With LDA on r2SCAN+rVV10 geometries, we obtain for a substrate-free HfO₂ film with a thickness of 6 cation layers, cut parallel to the (111) plane of the polar Pca21 crystal (polar axis c, with 1 × (OH⁻ added on the positive face and H⁺ added on the negative face), doped with 2 La for Hf and 1 O vacancy per 45 Å² cell, dopants in the outermost cation layer at the polarization's negative face) (remark: the same calculation in r2SCAN+rVV10 missed its lab check; includes a lasting rearrangement of the host) an E_seg(La) relative to mid-slab sites (negative if the segregated site is preferred) of -1.051 eV per La.
Calculations on a free-standing (-111) film of 6 cation layers cut from monoclinic (P21/c) ZrO2 (bare, doped with 1 La for Zr and 1 F for O per 44 Å² cell, dopants in the outermost cation layer) with r2SCAN+rVV10 (remark: this method missed its lab check) yield an E_seg(La) relative to mid-slab sites (negative if the segregated site is preferred) of -2.375 eV per La.